Simulation summary

r2SCAN meta-GGA predicts that a (11-20)-oriented surface of AuCu (P-6m2, hexagonal) (8.6 Å thick film) has a density of states within about 0.2 eV of the Fermi level of 0.322 states/eV per atom. PET-OMat-S+D3(BJ) (machine-learned potential) predicts that Y2Ni2SiTe (R3m) has a formation energy of -0.83 eV/atom. WC gives D022 VPd3 (I4/mmm, tetragonal) a magnetic moment of 0.16 μB/atom. DFT (PBEsol) gives a (11-20)-oriented surface of NaNbO3 (R3c, rhombohedral) (10.8 Å thick film) (remark: doubtful: it includes the strain energy of another functional's geometry) a surface energy of 1.01 J/m2. PW91 gives a (110)-oriented surface of ordered Ta0.5Nb0.5C (P4/mmm, tetragonal) (4.4 Å thick film) a work function of 3.46 eV. DFT-LDA predicts that In3Sn (Fm-3m) (remark: doubtful: it includes the strain energy of another functional's geometry) has an energy of mixing from In and Sn in the Im-3m structure of -16.96 meV/atom. WC predicts that HfNbO4 (I41/a, tetragonal) (remark: doubtful) has a density of states within about 0.4 eV of the Fermi level of 0.620 states/eV per atom. DFT (PBEsol) gives the (001) surface of CuAl4 (Immm) (21.1 Å film) a mean distance to the nearest neighbour of 2.698 Å, a distance between the film's outermost nuclei of 19.26 Å and a shortest distance between two atoms of 2.651 Å. DFT (PBE) predicts that Bi replacing Te (Bi_Te) in a sheet of ZrSeTe (in-plane strain ε_xx = ε_yy = -2%, 8.33% Bi) has a height between the outermost atoms of 3.682 Å, a mean distance from the doped site to its 3 nearest neighbours of 3.130 Å and a change in area per atom of 0.000 %. MACE-MPA-0+D3(BJ) (machine-learned potential) gives a 2D slab of skippenite (Bi2Se2Te) (1-layer slab) a cleavage energy of 0.39 J/m2. rev-vdW-DF2 gives a neutral native W interstitial (W_i) in NbWTe4 (P-6m2, hexagonal) (24 atoms per supercell) a largest shift of a host atom of 1.558 Å. vdW-DF-C09 predicts that a 2D slab of WV2MoO10 (P-4, tetragonal) (1-layer slab) has an ionization potential of 5.48 eV. MACE-MPA-0 (machine-learned potential) predicts that a (001)-oriented surface of IrGe (Pnma, orthorhombic) (6.3 Å thick film) has a surface energy of 1.34 J/m2. DFT (PBE) gives Bi replacing Y (Bi_Y) in NaYS2 (R-3m, rhombohedral) (1 out of 7) a lattice constant a of 3.997 Å, a lattice constant c of 20.07 Å, a mean distance from the doped site to its 6 nearest neighbours of 2.826 Å and a change in volume per atom of 0.950 %. PBE+D3 predicts that a neutral vacancy on the Te sublattice (V_Te) (site 1 of 4) in a sheet of BiSb3Se2Te4 (20 atoms per supercell) (remark: doubtful) has an electron affinity of 4.17 eV. revPBE predicts that SnCSi4 (P1) (remark: doubtful: it includes the strain energy of another functional's geometry) has an energy of mixing from SnSi2 and CSi2 in the Cm structure of 50.44 meV/atom. MACE-MPA-0 (machine-learned potential) predicts that a (010)-oriented surface of ScCu2InO4 (C2/m, monoclinic) (6.4 Å thick film) has a surface energy of 0.89 J/m2. DFT (PBEsol) gives a (010)-oriented surface of HfTaCrN3 (Imm2, orthorhombic) (4.4 Å thick film) a surface energy of 1.21 J/m2. HSE06@PBE gives a neutral Ca vacancy in cotunnite-type CaH2 (Pnma) (24-atom cell) a calculated widest gap near the Fermi level of 3.518 eV and a calculated gap between filled and empty levels of 3.518 eV. r2SCAN+SOC gives a 2D slab of TaNbW2S8 a density of states within about 0.4 eV of the Fermi level of 0.376 states/eV per atom. PET-MAD-S 1.6 (machine-learned potential) gives ZrWSi4 (F222, orthorhombic) a volume of 14.7 Å³/atom. DFT-LDA gives a 2D slab of MnNiCl2Br2 (C2/m, monoclinic) (1-layer slab) a largest spin moment on one atom of 4.477 μB. DFT-LDA gives a neutral vacancy on the Nb sublattice (V_Nb) in WC-type NbN (in the nitrogen-rich limit, using a cell of 36 atoms) a formation energy of 0.83 eV. PBEsol+U gives As replacing S (As_S) in a sheet of Cu2WS4 (25% As doping) (remark: doubtful) a work function of 5.73 eV.